We ran r2SCAN+rVV10 on In₄Sn₂Bi₅ in C2/m, no. 12 and found that its interband contribution to ε2 at 0.5 eV is 162, its interband contribution to ε2 at 0.75 eV is 97, its interband contribution to ε2 at 1 eV is 68, its interband contribution to ε2 at 1.25 eV is 51, its interband contribution to ε2 at 1.5 eV is 38 and its interband contribution to ε2 at 2 eV is 23. When FeRuRhGe in F4̄3m, no. 216 is calculated with r2SCAN, the interband contribution to ε2 at 3 eV is 19 and the interband contribution to ε2 at 5 eV is 8.2.